Computed values

Within r2SCAN ΔSCF, the Bi(Si)-B(Si) associate in c-silicon (charge 0, atom: Bi with 1 B at 2.40 Å and 3 Si at 2.64 Å, part of the defect) (remark: such values missed their lab check, which had only other elements; one k-point can split like atoms by about 0.3 eV; the frozen core may make Bi's shifts too large) is found to have a Bi 4f core-level shift with respect to Bi_Si in the +1 charge state of -0.40 eV, an initial-state contribution to the Bi 4f core-level shift relative to substitutional Bi on the Si site in charge state +1 of -0.41 eV and a final-state component of the Bi 4f CLS (vs. Bi_Si with q = +1) of 0.01 eV.